Simulation summary

Compound; System; Method; Remark; Result
Pd substituted for one Si atom in the top plane of the Si-terminated C49-TiSi2(021) surface; axes labelled so that a < c < b; BEEF-vdW on rescaled rev-vdW-DF2 geometries; "the same calculation in rev-vdW-DF2 missed its lab check on pure metals; the real surface would probably be partly covered by its own adatoms; metastable, as the impurity lies lower away from the site"; "substitution energy (Pd taken from solid Pd, Si returned to solid Si) -0.26 eV; segregation energy (from the like site 5.4 Å deep, negative if this site is favored) -0.94 eV"
single As-for-Ti substitution 0.2 Å under the mixed Si–Ti termination of Ti5Si3(0001); -; RPBE on rescaled rev-vdW-DF2 geometries; "the same calculation in rev-vdW-DF2 missed its lab check on pure metals; a whole plane shifted sideways, so it may depend on the slab's size"; "substitution energy (As taken from gaseous AsH3 minus 3/2 H2, Ti returned to solid Ti) -0.23 eV; segregation energy (from the like site 5.1 Å deep, negative if this site is favored) -1.72 eV"